Simulation summary

With AM05, we obtain for Ca3In2O6 (I4/mmm) a CBM effective mass of 0.30 m_0. With TM, we obtain for AlGaTe2 (Cm) (-1.5% biaxial strain in the (001) plane) (remark: doubtful) a CBM effective mass of 0.28 m_0. Calculations on Nb3 Ta4 (P6/mmm, #191) with PET-MAD-S 1.6 (machine-learned potential) yield a bulk modulus K of 154 GPa. With AM05, we obtain for Cs2KVBr6 (Fm-3m) (remark: doubtful: it includes the strain energy of another functional's geometry) a heat of formation of -1.64 eV atom⁻¹. Calculations on cubic V₃Si with r²SCAN yield a density of electronic states g(E) within roughly 0.2 eV on either side of the Fermi level of 1.442 states/eV per atom. Calculations on Lu1 O3 Sc1 (R-3c, #167) with SevenNet-l3i5+D3(BJ) (machine-learned potential) yield a heat of formation of -3.47 eV atom⁻¹. With rMS-RPBEl, we obtain for Al3PAs2 (P-3m1) (remark: doubtful) a density of electronic states g(E) within roughly 0.2 eV on either side of the Fermi level of 0.336 states/eV per atom. With GGA-PBEsol, we obtain for Au2 Ga1 Ti1 (P4/mmm, #123) a volume of 16.5 Å3/atom. Calculations on As1 Bi1 K6 (P-6m2, #187) (+1% (10-10) biaxial strain) with HSE yield a calculated lowest direct bandgap of 0.493 eV, a strain-induced change in total energy of 0.602 meV/atom and a mean in-plane stress σ∥ (positive = tensile) of 0.241 GPa. With MS-B86bl, we obtain for CmSe2 (P4/nmm) a net magnetic moment μ of 2.31 μB/atom. Calculations on Ba3 N2 Ni1 O1 (P4/mmm, #123) with LDA+U yield a net magnetic moment μ of 0.29 μB/atom. Calculations on Ag2 Mg1 Se4 Te1 (Imma, #74) with HSE yield a density of electronic states g(E) within roughly 0.4 eV on either side of the Fermi level of 0.135 states/eV per atom. With vdW-DF-C09, we obtain for HfTi3CrC5 (R3m) (remark: doubtful: the average over energy may be far from the value at the Fermi level itself, and can even change the other way) a density of electronic states g(E) within roughly 0.2 eV on either side of the Fermi level of 0.308 states/eV per atom. Calculations on LaRuVSi2 (I-4m2) with PET-OMat-S (machine-learned potential) yield a heat of formation of -0.64 eV atom⁻¹. With GGA-PBEsol, we obtain for Rh2Al2Si (P-3m1) a volume of 14.7 Å3/atom. Calculations on Al3Cu3SeS5 (P31m) (on the lattice of Sc3Cu3SeS5) with HSE yield a mean nearest-neighbour distance of 2.337 angstrom and an Al-site bond length averaged over the 6 nearest neighbours of 2.543 angstrom. With r²SCAN, we obtain for Ga6Al2P5Sb3 (R3m) (+1.6% biaxial strain in the (11-20) plane, other dimensions held) a mean nearest-neighbour distance of 2.439 angstrom, a minimum first-shell coordination distance d_min of P of 2.378 angstrom and a largest P–ligand distance in the first coordination shell of 2.484 angstrom. With DFT-LDA, we obtain for tetragonal CaWO₄ a CBM effective mass of 3.77 m_0. Calculations on In1 Lu1 Se2 (R3m, #160) with vdW-DF yield a CBM effective mass of 0.42 m_0. Calculations on Ge1 Ir4 Sc2 Sn1 (P4/nmm, #129) with HISS (remark: doubtful) yield a density of electronic states g(E) within roughly 0.4 eV on either side of the Fermi level of 0.110 states/eV per atom. With GGA-PBEsol, we obtain for Ga3Sc5N7P (P3m1) a volume of 14.1 Å3/atom. With GGA-PBEsol, we obtain for Ge2 Ni1 (C2/m, #12) a Ni-site bond length averaged over the 11 nearest neighbours of 2.714 angstrom. With r²SCAN, we obtain for Ge1 Se4 Sn1 (P-42c, #112) a volume of 29.5 Å3/atom. Calculations on La2 Ru1 Sc1 Se6 (Fm-3m, #225) (at a pressure of 1 GPa) with GGA-PBEsol yield a cell length a of 9.809 angstrom, a volumetric mass density of 6.318 g cm⁻³, a mean nearest-neighbour distance of 2.619 angstrom and a Ru-site bond length averaged over the 6 nearest neighbours of 2.391 angstrom. With GGA-PBEsol, we obtain for C1 Nb1 Ti1 (P3m1, #156) (P3m1-ordered, unlike-pair fraction 25%) a volume of 13.3 Å3/atom. Calculations on Sn1 Ta1 (F-43m, #216) with LDA (VWN) yield a density of electronic states g(E) within roughly 0.2 eV on either side of the Fermi level of 1.234 states/eV per atom and a Fermi-surface average of vF of 2.713 10⁵ m/s. With r2SCAN+D3(BJ), we obtain for C₈H₇BrO₂Ru (P-1, #2) (at a pressure of 4 GPa) a largest H–ligand distance in the first coordination shell of 1.089 angstrom and a volume strain εV of -18.00 %. With GGA-PBEsol, we obtain for CrAsSiO (Pmma) a volume of 13.5 Å3/atom. With HSE, we obtain for Ca2TaO4 (I4/mmm) a heat of formation of -2.81 eV atom⁻¹. With MS0, we obtain for C1 N3 Si4 (Cmmm, #65) a heat of formation of 0.56 eV atom⁻¹. Calculations on Mo5 Nb4 Ti1 (P4/mmm, #123) with GGA-PBEsol yield a calculated bandgap of 0.00 eV. With GGA-PBEsol, we obtain for Cu7 Ni2 (Immm, #71) a Debye temperature derived from elastic moduli of 400.3 K.